Calculated properties

a test of r2SCAN+U's magnetic order (no splitting calculated) predicts that tetragonal Fe2MoO6 (No. 136) (remark: not an altermagnet) has a HSE06-calculated average altermagnetic (AM) splitting of opposite-spin bands of 0.000 eV.
a test of r2SCAN+rVV10's magnetic order (no splitting calculated) gives monoclinic chromium(II) chloride (CrCl2) (No. 14) a HSE06-calculated average altermagnetic (AM) splitting of opposite-spin bands of 0.000 eV.
DFT-HSE06 gives monoclinic Co2VO5 (No. 15) a HSE06-calculated average altermagnetic (AM) splitting of opposite-spin bands of 0.119 eV.
a test of r2SCAN+rVV10's magnetic order (no splitting calculated) predicts that NH4CrCl3 (P21/c) has a HSE06-calculated average altermagnetic (AM) splitting of opposite-spin bands of 0.000 eV.
a test of r2SCAN's magnetic order (no splitting calculated) gives CrThS3 (Pnma) a HSE06-calculated average altermagnetic (AM) splitting of opposite-spin bands of 0.000 eV.
a test of r2SCAN+U's magnetic order (no splitting calculated) gives monoclinic GeVF5 (No. 15) (remark: not an altermagnet) a HSE06-calculated average altermagnetic (AM) splitting of opposite-spin bands of 0.000 eV.
a test of r2SCAN+U's magnetic order (no splitting calculated) gives tetragonal NbMoO4 (No. 109) (remark: not an altermagnet) a HSE06-calculated average altermagnetic (AM) splitting of opposite-spin bands of 0.000 eV.
a study of an altermagnet's splitting in HSE06 (with r2SCAN's k-mesh correction) predicts that double perovskite NaLa2RuO6 (remark: from a coarse k-mesh) has a HSE06-calculated average altermagnetic (AM) splitting of opposite-spin bands of 0.025 eV.
DFT-HSE06 predicts that monoclinic BiNiO2F (No. 9) has a HSE06-calculated average altermagnetic (AM) splitting of opposite-spin bands of 0.059 eV.
a test of r2SCAN+rVV10's magnetic order (no splitting calculated) gives tetragonal K2CuTiO4 (No. 118) (remark: not an altermagnet, but too close in energy to one to be ranked) a HSE06-calculated average altermagnetic (AM) splitting of opposite-spin bands of 0.000 eV.
a study of an altermagnet's splitting in HSE06 (with r2SCAN's k-mesh correction) predicts that hexagonal copper chromium disulfide (CuCrS2) (No. 186) (remark: from a coarse k-mesh) has a HSE06-calculated average altermagnetic (AM) splitting of opposite-spin bands of 0.019 eV.
DFT-HSE06 gives orthorhombic SrMnO2 (No. 33) a HSE06-calculated average altermagnetic (AM) splitting of opposite-spin bands of 0.008 eV.
a test of r2SCAN's magnetic order (no splitting calculated) predicts that murdochite (PbCu6O8) has a HSE06-calculated average altermagnetic (AM) splitting of opposite-spin bands of 0.000 eV.
DFT-HSE06 gives hexagonal iron carbodiimide (FeCN2) (No. 194) a HSE06-calculated average altermagnetic (AM) splitting of opposite-spin bands of 0.046 eV.
a study of an altermagnet's splitting in HSE06 (with r2SCAN's k-mesh correction) predicts that tetragonal Ba2Sm2ZnNiMnFeO10 (No. 115) (remark: from a coarse k-mesh) has a HSE06-calculated average altermagnetic (AM) splitting of opposite-spin bands of 0.062 eV.
a study of an altermagnet's splitting in HSE06 (with r2SCAN's k-mesh correction) gives MnO2 (Pbcn) (remark: from a coarse k-mesh) a HSE06-calculated average altermagnetic (AM) splitting of opposite-spin bands of 0.065 eV.
DFT-HSE06 gives rhombohedral manganese titanate (MnTiO3) (No. 161) a HSE06-calculated average altermagnetic (AM) splitting of opposite-spin bands of 0.019 eV.
DFT-HSE06 gives tetragonal MnRuO4 (No. 109) a HSE06-calculated average altermagnetic (AM) splitting of opposite-spin bands of 0.135 eV.
a test of r2SCAN+U's magnetic order (no splitting calculated) predicts that cubic ZnMo2O4 (No. 227) (remark: not an altermagnet) has a HSE06-calculated average altermagnetic (AM) splitting of opposite-spin bands of 0.000 eV.
DFT-HSE06 predicts that monoclinic Li2CrNbV2O8 (No. 15) has a HSE06-calculated average altermagnetic (AM) splitting of opposite-spin bands of 0.038 eV.
DFT-HSE06 gives monoclinic CeCoInCl6 (No. 7) a HSE06-calculated average altermagnetic (AM) splitting of opposite-spin bands of 0.026 eV.
a test of r2SCAN+U's magnetic order (no splitting calculated) predicts that rhombohedral AlVO3 (No. 161) (remark: not an altermagnet) has a HSE06-calculated average altermagnetic (AM) splitting of opposite-spin bands of 0.000 eV.
DFT-HSE06 gives monoclinic FeTiO3F (No. 9) a HSE06-calculated average altermagnetic (AM) splitting of opposite-spin bands of 0.139 eV.
a study of an altermagnet's splitting in HSE06 (with r2SCAN+U's k-mesh correction) predicts that orthorhombic MnFe(PO4)2 (No. 26) (remark: from a coarse k-mesh) has a HSE06-calculated average altermagnetic (AM) splitting of opposite-spin bands of 0.015 eV.
DFT-HSE06 predicts that tetragonal iron vanadate (FeVO4) (No. 109) has a HSE06-calculated average altermagnetic (AM) splitting of opposite-spin bands of 0.119 eV.
a test of r2SCAN's magnetic order (no splitting calculated) gives monoclinic CaYMnZrO6 (No. 9) (remark: not an altermagnet) a HSE06-calculated average altermagnetic (AM) splitting of opposite-spin bands of 0.000 eV.
a test of r2SCAN+U's magnetic order (no splitting calculated) gives monoclinic NiFeHTeO6 (No. 7) (remark: not an altermagnet) a HSE06-calculated average altermagnetic (AM) splitting of opposite-spin bands of 0.000 eV.
a test of r2SCAN's magnetic order (no splitting calculated) predicts that monoclinic MoPO4·H2O (No. 15) (remark: not an altermagnet) has a HSE06-calculated average altermagnetic (AM) splitting of opposite-spin bands of 0.000 eV.
a test of r2SCAN+U's magnetic order (no splitting calculated) gives cubic Cu6InO8 (No. 225) (remark: not an altermagnet) a HSE06-calculated average altermagnetic (AM) splitting of opposite-spin bands of 0.000 eV.
DFT-HSE06 predicts that rhombohedral FeF3 (R-3c) has a HSE06-calculated average altermagnetic (AM) splitting of opposite-spin bands of 0.011 eV.
a study of an altermagnet's splitting in HSE06 (with r2SCAN's k-mesh correction) gives CuF2·2H2O (Pna21) (remark: from a coarse k-mesh) a HSE06-calculated average altermagnetic (AM) splitting of opposite-spin bands of 0.009 eV.
DFT-HSE06 predicts that orthorhombic Mn3HTe2Br (No. 17) has a HSE06-calculated average altermagnetic (AM) splitting of opposite-spin bands of 0.389 eV.